First-principles data

formula; system; theory; remark; result
an isolated pair of neutral Y and Cd atoms; lowest electronic state found, relative to the separate atoms; scalar-relativistic MP2; not checked against measurements; "interatomic potential energy U(r) at r = 0.45 Å 3736.4 eV; interatomic potential energy U(r) at r = 0.5 Å 2725.8 eV; interatomic potential energy U(r) at r = 0.6 Å 1564.6 eV; interatomic potential energy U(r) at r = 0.7 Å 940.5 eV; interatomic potential energy U(r) at r = 0.8 Å 563.5 eV; interatomic potential energy U(r) at r = 0.9 Å 341.7 eV"
free pair of neutral chromium and lead atoms; lowest-lying state found, measured from the free-atom dissociation limit; scalar-relativistic PBE0; "not checked against measurements; lacks spin-orbit coupling, which matters here"; "interatomic potential energy U(r) at r = 1 Å 190.6 eV; interatomic potential energy U(r) at r = 1.1 Å 127.5 eV; interatomic potential energy U(r) at r = 1.2 Å 86.18 eV; interatomic potential energy U(r) at r = 1.3 Å 57.81 eV; interatomic potential energy U(r) at r = 1.4 Å 38.47 eV; interatomic potential energy U(r) at r = 1.5 Å 25.28 eV"
free pair of neutral hydrogen and rubidium atoms; lowest-lying state found, measured from the free-atom dissociation limit; scalar-relativistic r²SCAN; not checked against measurements; "interatomic potential energy U(r) at r = 0.05 Å 7144.1 eV; interatomic potential energy U(r) at r = 0.07 Å 4478.1 eV; interatomic potential energy U(r) at r = 0.1 Å 2631.0 eV; interatomic potential energy U(r) at r = 0.125 Å 1835.6 eV; interatomic potential energy U(r) at r = 0.15 Å 1336.3 eV; interatomic potential energy U(r) at r = 0.2 Å 770.2 eV"
an isolated pair of neutral Ca and Te atoms; lowest electronic state found, relative to the separate atoms; scalar-relativistic LDA; not checked against measurements; "interatomic potential energy U(r) at r = 0.6 Å 1026.0 eV; interatomic potential energy U(r) at r = 0.7 Å 607.9 eV; interatomic potential energy U(r) at r = 0.8 Å 384.8 eV; interatomic potential energy U(r) at r = 0.9 Å 254.9 eV; interatomic potential energy U(r) at r = 1 Å 173.4 eV; interatomic potential energy U(r) at r = 1.1 Å 118.7 eV"
free pair of neutral sodium and magnesium atoms; lowest-lying state found, measured from the free-atom dissociation limit; scalar-relativistic Hartree-Fock; not checked against measurements; "interatomic potential energy U(r) at r = 0.1 Å 9939.4 eV; interatomic potential energy U(r) at r = 0.125 Å 6985.6 eV; interatomic potential energy U(r) at r = 0.15 Å 5172.7 eV; interatomic potential energy U(r) at r = 0.2 Å 3115.0 eV; interatomic potential energy U(r) at r = 0.25 Å 1994.1 eV; interatomic potential energy U(r) at r = 0.3 Å 1323.4 eV"
free pair of neutral sulfur and iridium atoms; lowest-lying state found, measured from the free-atom dissociation limit; scalar-relativistic MP2; "not checked against measurements; lacks spin-orbit coupling, which matters here"; "interatomic potential energy U(r) at r = 1 Å 124.0 eV; interatomic potential energy U(r) at r = 1.1 Å 75.02 eV; interatomic potential energy U(r) at r = 1.2 Å 44.19 eV; interatomic potential energy U(r) at r = 1.3 Å 24.84 eV; interatomic potential energy U(r) at r = 1.4 Å 12.65 eV; interatomic potential energy U(r) at r = 1.5 Å 5.015 eV"
free pair of neutral neon and hafnium atoms; lowest-lying state found, measured from the free-atom dissociation limit; scalar-relativistic PBE0; "not checked against measurements; lacks spin-orbit coupling, which matters here"; "interatomic potential energy U(r) at r = 1.4 Å 13.28 eV; interatomic potential energy U(r) at r = 1.5 Å 8.656 eV; interatomic potential energy U(r) at r = 1.6 Å 5.745 eV; interatomic potential energy U(r) at r = 1.8 Å 2.620 eV; interatomic potential energy U(r) at r = 2 Å 1.306 eV; interatomic potential energy U(r) at r = 2.2 Å 0.741 eV"
an isolated pair of neutral S and Kr atoms; lowest electronic state found, relative to the separate atoms; scalar-relativistic CCSD(T); not checked against measurements; "interatomic potential energy U(r) at r = 0.9 Å 175.5 eV; interatomic potential energy U(r) at r = 1 Å 118.1 eV; interatomic potential energy U(r) at r = 1.1 Å 78.50 eV; interatomic potential energy U(r) at r = 1.2 Å 51.54 eV; interatomic potential energy U(r) at r = 1.3 Å 33.61 eV; interatomic potential energy U(r) at r = 1.4 Å 21.83 eV"
an isolated pair of neutral O and Si atoms; lowest electronic state found, relative to the separate atoms; scalar-relativistic LDA; not checked against measurements; "interatomic potential energy U(r) at r = 0.8 Å 66.72 eV; interatomic potential energy U(r) at r = 0.9 Å 33.88 eV; interatomic potential energy U(r) at r = 1 Å 13.78 eV; interatomic potential energy U(r) at r = 1.1 Å 2.111 eV; interatomic potential energy U(r) at r = 1.2 Å -4.380 eV; interatomic potential energy U(r) at r = 1.3 Å -7.757 eV"
free pair of neutral helium and tantalum atoms; lowest-lying state found, measured from the free-atom dissociation limit; scalar-relativistic PBE0; "not checked against measurements; lacks spin-orbit coupling, which matters here"; interatomic potential energy U(r) at r = 3.25 Å 0.033 eV
free pair of neutral phosphorus and nickel atoms; lowest-lying state found, measured from the free-atom dissociation limit; scalar-relativistic LDA; not checked against measurements; "interatomic potential energy U(r) at r = 1.1 Å 28.93 eV; interatomic potential energy U(r) at r = 1.2 Å 16.53 eV; interatomic potential energy U(r) at r = 1.3 Å 8.557 eV; interatomic potential energy U(r) at r = 1.4 Å 3.255 eV; interatomic potential energy U(r) at r = 1.5 Å -0.126 eV; interatomic potential energy U(r) at r = 1.6 Å -2.204 eV"
free pair of neutral hydrogen and tungsten atoms; lowest-lying state found, measured from the free-atom dissociation limit; scalar-relativistic LDA; "not checked against measurements; lacks spin-orbit coupling, which matters here"; "interatomic potential energy U(r) at r = 1 Å 7.292 eV; interatomic potential energy U(r) at r = 1.1 Å 3.070 eV; interatomic potential energy U(r) at r = 1.2 Å 0.355 eV; interatomic potential energy U(r) at r = 1.3 Å -1.365 eV; interatomic potential energy U(r) at r = 1.4 Å -2.414 eV"
free pair of neutral silver and iodine atoms; lowest-lying state found, measured from the free-atom dissociation limit; scalar-relativistic MP2; not checked against measurements; "interatomic potential energy U(r) at r = 1.6 Å 17.16 eV; interatomic potential energy U(r) at r = 1.8 Å 5.204 eV; interatomic potential energy U(r) at r = 2 Å 0.039 eV; interatomic potential energy U(r) at r = 2.2 Å -2.051 eV; interatomic potential energy U(r) at r = 2.4 Å -2.716 eV"
an isolated pair of neutral He and Hg atoms; lowest electronic state found, relative to the separate atoms; scalar-relativistic CCSD(T); not checked against measurements; "interatomic potential energy U(r) at r = 1.4 Å 5.949 eV; interatomic potential energy U(r) at r = 1.5 Å 4.309 eV; interatomic potential energy U(r) at r = 1.6 Å 3.156 eV; interatomic potential energy U(r) at r = 1.8 Å 1.728 eV; interatomic potential energy U(r) at r = 2 Å 0.953 eV; interatomic potential energy U(r) at r = 2.2 Å 0.521 eV"
free pair of neutral rubidium and ruthenium atoms; lowest-lying state found, measured from the free-atom dissociation limit; scalar-relativistic LDA; not checked against measurements; "interatomic potential energy U(r) at r = 2.2 Å -1.132 eV; interatomic potential energy U(r) at r = 2.4 Å -1.397 eV; interatomic potential energy U(r) at r = 2.6 Å -1.493 eV"
free pair of neutral aluminum and tin atoms; lowest-lying state found, measured from the free-atom dissociation limit; scalar-relativistic ωB97M-V; not checked against measurements; "interatomic potential energy U(r) at r = 2 Å 0.720 eV; interatomic potential energy U(r) at r = 2.2 Å -0.992 eV; interatomic potential energy U(r) at r = 2.4 Å -1.789 eV"